Relaxed structures from a DFT study of a free-standing 0.48 nm thick (110) film of ScAl (Pm-3m); 2 atomic layers

They can include metastable forms, forms that only their symmetry keeps from distorting, and reference structures, such as a clean host or a free molecule. Many lattices were held, and may come from another functional.

A film (2 Al and 2 Sc atoms), relaxed in PBEsol:
4
Lattice="3.3735 0 0 0 4.7708 0 0 0 17.4" pbc="T T F"
Sc 1.687 2.385 7.231
Al 0 0 7.78
Al 0 2.385 9.62
Sc 1.687 0 10.169

A film (2 Al and 2 Sc atoms), relaxed in r2SCAN:
4
Lattice="3.3735 0 0 0 4.7708 0 0 0 17.4" pbc="T T F"
Sc 1.687 2.385 7.21
Al 0 0 7.774
Al 0 2.385 9.626
Sc 1.687 0 10.19
